Computed values

gaseous [WBr5]2 was studied in PBE0-D3(BJ) (remark: a ground state's spin is unsure), where its minimum W-Br distance from the central atom to a ligand equals 2.415 angstrom, its d_max(W-Br), center to ligand equals 2.664 angstrom, its IAO atomic charge at the W centre equals 1.01 e, its q_Bader(W), central atom equals 2.00 e and its through-space distance between the two central atoms equals 3.995 angstrom.

Within ωB97X-D3(BJ), gaseous WBr5⁺ (singlet, cation of: tungsten pentabromide) is found to have a shortest W–Br bond length (central atom to ligand) of 2.343 angstrom, a center-to-ligand d_max(W–Br) of 2.379 angstrom, a narrowest Br–W–Br angle of 90 degrees and a largest Br–W–Br bond angle of 180 degrees.